Relaxed structures from a DFT study of the reaction Ru(Me-amd)2(CO)2* → Ru(CH3NC(CH3)NCH2)(Me-amd)(CO)2* + H* on Ru(0001) precovered with 4.4 C2H5 per nm²

They can include metastable forms and reference structures, such as a clean host or a free molecule. Learned potentials proposed many of the starting structures, and made any amorphous part.

A slab (C14H35Ru100), relaxed in rev-vdW-DF2 with the first 50 atoms held:
149
Lattice="13.5531 0 0 -6.7765 11.7373 0 0 0 27.5" pbc="T T F"
Ru 0 1.565 6
Ru 2.711 1.565 6
Ru 5.421 1.565 6
Ru 8.132 1.565 6
Ru 10.842 1.565 6
Ru -1.355 3.912 6
Ru 1.355 3.912 6
Ru 4.066 3.912 6
Ru 6.777 3.912 6
Ru 9.487 3.912 6
Ru -2.711 6.26 6
Ru 0 6.26 6
Ru 2.711 6.26 6
Ru 5.421 6.26 6
Ru 8.132 6.26 6
Ru -4.066 8.607 6
Ru -1.355 8.607 6
Ru 1.355 8.607 6
Ru 4.066 8.607 6
Ru 6.776 8.607 6
Ru -5.421 10.955 6
Ru -2.711 10.955 6
Ru 0 10.955 6
Ru 2.711 10.955 6
Ru 5.421 10.955 6
Ru 1.355 0.782 8.138
Ru 4.066 0.782 8.138
Ru 6.777 0.782 8.138
Ru 9.487 0.782 8.138
Ru 12.198 0.782 8.138
Ru 0 3.13 8.138
Ru 2.711 3.13 8.138
Ru 5.421 3.13 8.138
Ru 8.132 3.13 8.138
Ru 10.843 3.13 8.138
Ru -1.355 5.477 8.138
Ru 1.355 5.477 8.138
Ru 4.066 5.477 8.138
Ru 6.777 5.477 8.138
Ru 9.487 5.477 8.138
Ru -2.711 7.825 8.138
Ru 0 7.825 8.138
Ru 2.711 7.825 8.138
Ru 5.421 7.825 8.138
Ru 8.132 7.825 8.138
Ru -4.066 10.172 8.138
Ru -1.355 10.172 8.138
Ru 1.355 10.172 8.138
Ru 4.066 10.172 8.138
Ru 6.777 10.172 8.138
Ru 2.712 6.249 10.236
Ru 0.02 6.259 10.249
Ru 0.015 1.565 10.277
Ru 2.703 1.571 10.254
Ru 5.436 1.551 10.267
Ru 8.12 1.558 10.279
Ru 10.834 1.567 10.29
Ru -1.38 3.901 10.281
Ru 1.349 3.914 10.268
Ru 4.045 3.922 10.273
Ru 6.781 3.916 10.281
Ru 9.479 3.914 10.277
Ru -2.731 6.254 10.279
Ru 5.413 6.258 10.278
Ru 8.136 6.259 10.281
Ru -4.074 8.604 10.265
Ru -1.344 8.623 10.279
Ru 1.363 8.6 10.273
Ru 4.068 8.595 10.269
Ru 6.777 8.601 10.278
Ru 5.427 10.948 10.272
Ru -5.413 10.963 10.288
Ru -2.695 10.956 10.287
Ru -0.004 10.96 10.251
Ru 2.713 10.961 10.261
Ru 4.043 0.815 12.348
Ru 9.497 0.787 12.323
Ru 12.23 0.767 12.331
Ru -0.017 3.155 12.34
Ru 5.382 3.176 12.312
Ru -1.337 5.501 12.306
Ru 4.029 5.523 12.332
Ru 6.779 5.498 12.334
Ru 9.46 5.485 12.34
Ru -2.722 7.84 12.339
Ru 0.03 7.811 12.344
Ru 5.455 7.771 12.337
Ru 8.11 7.783 12.336
Ru 6.789 10.124 12.329
Ru -4.048 10.169 12.341
Ru 1.343 10.165 12.314
Ru 4.064 10.15 12.335
Ru 1.287 0.753 12.391
Ru 6.811 0.821 12.387
Ru 2.755 3.106 12.378
Ru 8.137 3.096 12.38
Ru 10.877 3.132 12.408
Ru 1.343 5.508 12.385
Ru 2.752 7.894 12.39
Ru -1.406 10.148 12.381
C 3.897 2.437 14.085
C 0.168 6.203 14.081
C 2.803 9.252 14.076
C -2.572 9.464 14.091
C 0.178 0.488 14.236
H 12.593 0.687 14.225
H 4.141 1.304 14.216
H 4.935 2.927 14.206
H -0.946 5.946 14.195
H 0.128 7.356 14.237
H -2.757 8.33 14.247
H -3.639 9.883 14.247
H 1.865 9.904 14.221
H 3.658 10.06 14.163
C 7.408 1.68 14.292
H 7.897 2.73 14.315
H -0.655 3.172 14.346
C -1.789 3.313 14.365
H 6.857 10.005 14.526
H -1.911 4.372 14.643
H 9.259 0.518 14.656
H 0.522 1.366 14.813
H 6.468 1.879 14.83
C 8.293 0.772 15.147
C 7.113 10.952 15.067
H 11.187 1.412 15.349
H 0.998 11.56 15.347
C 3.197 2.814 15.402
H 0.641 4.573 15.434
C 0.793 5.659 15.379
H 1.874 5.842 15.409
H 3.821 7.849 15.405
C 2.952 8.522 15.421
H -0.807 9.448 15.382
C -1.81 9.901 15.359
H -5.4 10.833 15.406
H -1.682 10.993 15.376
H 2.188 2.382 15.454
C 11.21 2.494 15.531
H 3.104 3.905 15.476
H 2.058 7.925 15.633
H 10.177 2.813 15.735
H 6.45 10.96 15.953
H 8.554 1.237 16.115
H 3.769 2.456 16.277
H 0.332 6.115 16.275
H 3.081 9.24 16.251
H -2.348 9.597 16.275
H 11.799 2.669 16.452
